First-principles data

Crystal & Case & Functional & Remark & Lower bound of log10 of the Mo(110)-to-hydroxylated-Si$_3$N$_4$ uptake-rate ratio at 250 °C & Upper limit of lg of the ratio of uptake rates, Mo(110) over hydroxylated Si$_3$N$_4$, at 250 °C \\
\hline
bare Mo(110) versus β-Si3N4(0001) with 6.0 OH and 6.0 NH per nm² & initial uptake of MoCl5 after the inhibitor 3-hexyne (100 Pa; a layer with a one-molecule gap in each cell wherever it stays), precursor at 10 Pa & transition-state theory on optB88-vdW//r2SCAN+rVV10 (no better than guessing on published processes) & r2SCAN+rVV10 missed its lab check on sticking probabilities; first steps on ideal surfaces, not a film's selectivity; the limits are for a further step that takes 1 s or no time; the slab has a lower form; this approach missed its lab check on selectivity; uptake on Mo(110) may be too high; uptake on hydroxylated Si3N4 may be too high & 0.0 & 4.1 \\